According to RPBE, Si dangling bond back-bonded to two N and one O near the Si<sub>4</sub>O<sub>5</sub>N<sub>2</sub>/Si(001) interface (1.9 Å into the amorphous Si4O5N2 from interface 1, total charge 0, reaction: Si• + H2S → Si-SH + H) (remark: one path at one site in one model; no saddle lies above both ends; not checked against measurements) has an energy of the transition state relative to the neutral dangling bond alone and H2S in the gas of 1.18 eV.